DFT results

- BaPt3Ga4 (P4/mmm): DFT-r2SCAN hyperbolic window width 0.00 eV, mean imaginary part of the interband dielectric function from 800 to 2500 nm 38
- CaIrP (Pmc21): DFT-r2SCAN Ir–P nearest-neighbor distance 2.22 Å, Ca–P nearest-neighbor distance 3.01 Å, Ca–Ir nearest-neighbor distance 3.02 Å
- hexagonal Y$_{10}$NiCd$_{3}$ (P6$_{3}$/mmc, #194): DFT-r2SCAN (remark: metallic, and in good metals electrons carry most of the heat) bulk modulus divided by modulus of rigidity 1.87, compressional wave velocity 4.10 km/s, transverse sound velocity 2.29 km/s, mean acoustic wave velocity 2.55 km/s, T$_{Debye}$ 249 K, minimum lattice thermal conductivity 0.52 W/m-K
- rhombohedral Ir$_{3}$Al$_{4}$ (R$\bar{3}$m, #166): DFT-r2SCAN shear modulus 88.0 GPa, Young's modulus 230 GPa, lateral contraction ratio ν 0.31, mass density 11 g/cm3, incompressibility K 200 GPa, A$_{U}$ 0.17
- Zr6AlSe2 (Pnnm): DFT-r2SCAN EFG V$_{zz}$ (Al) -1.18 ×10²¹ V/m², quadrupole asymmetry parameter for aluminum 0.65, absolute value of eQV_zz/h at the aluminum nucleus 4.19 MHz, maximum aluminum nuclear quadrupole resonance (NQR) frequency 1.17 MHz
- trigonal RuRh$_{2}$Pd$_{2}$ (P$\bar{3}$m1, #164): DFT-r2SCAN volume 14.2 Å³ per atom
- rhombohedral Sr$_{2}$Pd$_{5}$Au$_{12}$ (R$\bar{3}$m, #166): DFT-r2SCAN CIELAB lightness L* 78, a* 1, CIE 1976 b* coordinate 3, C* 3
- inverse perovskite Nd$_{3}$InN: DFT-r2SCAN N 2p orbital occupancy per atom 4.0, barycentre of the filled part of the N 2p band referenced to the Fermi energy -3.21 eV
- rhombohedral InCrSe$_{2}$ (R3m, #160): DFT-r2SCAN absolute value of eQV_zz/h at the chromium nucleus 3.47 MHz, maximum chromium nuclear quadrupole resonance (NQR) frequency 1.73 MHz
- triclinic C$_{16}$H$_{11}$CdIN$_{2}$O (P$\bar{1}$, #2): r²SCAN+rVV10 shifted to the HSE06 gap real part of the refractive index at 589 nm with the electric field 45° off the a axis 1.72, principal refractive index at 589 nm (29° from b) 2.05, refractive index (589 nm, 29° from c) 2.73
- monoclinic C$_{12}$H$_{8}$O$_{4}$ (C2/c, #15): r²SCAN+rVV10 shifted to the HSE06 gap refractive index (589 nm, 42° from c) 1.57, real part of the refractive index at 589 nm with the electric field 36° off the a axis 2.05, refractive index at 589 nm for light polarized along b 2.42
- triclinic C$_{18}$H$_{20}$Ag$_{2}$N$_{4}$O$_{6}$S$_{2}$ (P$\bar{1}$, #2): r²SCAN+rVV10 bulk modulus B 16 GPa